Computed values

## NbCuSi (space group I4/mmm)
r²SCAN results
distance between the nearest copper and silicon atoms: 2.41 Å
distance between the nearest niobium and silicon atoms: 2.60 Å

## ZnPO3F (space group P-1)
r²SCAN shifted to the HSE06 gap results
RI (long-wavelength limit): 1.52
ε∞: 2.32
refractive index at 589 nm: 1.53
long-wavelength refractive-index anisotropy: 0.039
589 nm birefringence: 0.040
Vd: 76

## CaSn2O2(PO4)2 (space group Fddd)
r²SCAN shifted to the HSE06 gap results
direct absorption edge (α = 1 μm⁻¹): 4.81 eV
calculated optical absorption onset relative to Eg: 0.37 eV
direct absorption edge (α = 10 μm⁻¹): 6.62 eV
direct absorption coefficient at 589 nm: 0.00 per μm
ideal solar conversion efficiency of a 0.5 micron thick PV cell without phonon-assisted absorption: 0.0 %

## Li5Mn3Fe2O10 (space group P-1)
r²SCAN+U results
mean Bader basin volume V_Bader of Li: 3.0 Å^3
mean Bader basin volume V_Bader of Mn: 7.7 Å^3
mean Bader basin volume V_Bader of Fe: 7.6 Å^3
mean Bader basin volume V_Bader of O: 12.9 Å^3

## PbHg2O4 (space group C2/m)
r²SCAN results
calculated smallest valence-to-conduction band separation at the same k-point: 0.77 eV
calculated band gap with SOC: 0.31 eV

## BaPt4In6 (space group P-6m2)
r²SCAN results
unscreened intraband plasma energy: 4.78 eV
unscreened plasma energy (minimum over polarisation directions): 3.50 eV
first (lowest) plasmon energy: 11.97 eV
quasi-static Q_LSPR (−ε1/ε2) at 633 nm: 0.65
percentage of solar radiation absorbed by an opaque slab: 33 %
daylight transmission at 10 nm thickness: 30 %

## Ca2CuAuN (space group P21/m)
r²SCAN results
distance between the nearest copper and nitrogen atoms: 1.85 Å
distance between the nearest calcium and nitrogen atoms: 2.35 Å
distance between the nearest copper and gold atoms: 2.49 Å

## Na3Li3CoBr8 (space group R-3m)
r²SCAN+U+rVV10 results
mean Bader basin volume V_Bader of Na: 9.2 Å^3
mean Bader basin volume V_Bader of Li: 3.9 Å^3
mean Bader basin volume V_Bader of Co: 11.9 Å^3
mean Bader basin volume V_Bader of Br: 37.8 Å^3

## MgFe2Rh4Al (space group P4/mmm)
r²SCAN results
ΔEf: -0.6 eV/atom

## Co2Ni (space group Immm)
r²SCAN results
wavelength of the reflectance dip: 530 nm
reflectance at the dip: 59 %

## Ca2SbAt (space group R-3m)
r²SCAN+rVV10 shifted to the HSE06 gap results
calculated optical absorption onset relative to Eg: 0.25 eV
direct absorption edge (α = 10 μm⁻¹): 2.32 eV
direct absorption coefficient at 589 nm: 3.9 per μm
ideal solar conversion efficiency of a 0.5 micron thick PV cell without phonon-assisted absorption: 22.6 %

## Al2Po3 (space group Imm2)
r²SCAN+rVV10 results
average volume per atom: 35 Å3/atom

## CaPdTe (space group P-6m2)
r²SCAN results
N(EF) including spin-orbit coupling: 0.19 per eV per atom

## SrCu2GeS4 (space group C2)
r²SCAN results
magnitude of the Cu quadrupole coupling constant: 45.8 MHz
frequency of the uppermost Cu NQR line: 24.4 MHz
electric field gradient Vzz at Ge: 1.66 ×10²¹ V/m²
η of the EFG at Ge: 0.15
magnitude of the Ge quadrupole coupling constant: 7.87 MHz
frequency of the uppermost Ge NQR line: 1.31 MHz

## CaZnAl2 (space group Cmcm)
r²SCAN results
average volume per atom: 20 Å3/atom

## Na3PaPu2N6 (space group C2/m)
r²SCAN shifted to the HSE06 gap results
refractive index at 589 nm for light polarized along b: 1.00
refractive index at 589 nm for light polarized at 37° to a: 2.28
n(589 nm) at 48° from c: 4.76